Within HSE06-D3(BJ)//r2SCAN+rVV10, the reaction O-SiH2I* + N2O → O-SiHI(OH)* + N2 (oxidant's insertion; following O-H* + SiH2I2 → O-SiH2I* + HI; the grafted Si is bonded to one O of the surface) on α-cristobalite SiO2(101) with a single-silanol surface concentration of 4.9 × 10¹⁴ cm⁻² (1.63 nm² cell) (remark: not checked against measurements) is found to have a binding energy of the reactant to the surface (negative if bound) of -0.30 eV, a reaction energy after byproduct desorption, relative to the separated reactants of -4.21 eV, a ΔE from infinitely separated reactants to infinitely separated products for the best of the sites tested of -4.31 eV, a reaction energy from isolated reactants to adsorbed products (before desorption) of -4.35 eV and a desorption energy E_des of the gaseous product of 0.14 eV. The reaction N-InMe(NH2)* + NH3 → N-In(NH2)2* + CH4 (co-reactant's ligand exchange; following N-H* + InMe3 → N-InMe2* + CH4 and then N-InMe2* + NH3 → N-InMe(NH2)* + CH4; the grafted In is bonded to one N and two NH2 of the surface) on β-Si3N4(0001) with 6.0 NH2 and 6.0 NH per nm² (1.50 nm² cell) was studied in RPBE//r2SCAN+rVV10 (remark: not checked against measurements), where its binding energy of the reactant to the surface (negative if bound) equals -0.09 eV, its reaction energy after byproduct desorption, relative to the separated reactants equals -0.44 eV, its reaction energy from isolated reactants to adsorbed products (before desorption) equals -0.40 eV and its desorption energy E_des of the gaseous product equals -0.04 eV. Within RPBE//r2SCAN+rVV10, the etch step (*Ge)SiI3 + HF(g) → *GeH + SiI3F(g) (HF breaking the last Si-Ge back bond) on H/Ge(111) at a coverage of one H on every top-layer Ge atom (1.25 nm² cell) (remark: not checked against measurements) is found to have an adsorption energy ΔE_ads of the unreacted species (more negative = more strongly bound) of -0.02 eV, a reaction energy ΔEr (free reactants → free products) of -1.32 eV, a reaction energy from separated reactants to adsorbed products of -1.16 eV and a desorption energy of the gas-phase product of -0.17 eV.